Calculated properties

Compound  Space group  Functional  Alloy formation enthalpy from the R3̄m parent compounds KClF₂ and KBrF₂ [meV/atom]
K₃Br₂ClF₆  C2/m, #12  HSE06  0.737